Compound & Symmetry & Case & Theory & Quadrupolar coupling constant CQ of ¹¹⁵In [MHz] & Voronoi atomic spin population ρ [electrons] \\
\hline
bixbyite In2O3 & Ia-3 & Zn on In's site next to Zr on In's site, charge +1, spin 1/2, on the In site with 6 O at a mean 2.19 Å and the In site with 6 O at a mean 2.19 Å, about C1 symmetry, nucleus: In with 6 O at 2.15 to 2.19 Å, 2.17 Å from the atom with the most spin & DD-PBE0 on HSE06 geometries & -109 & -0.009 \\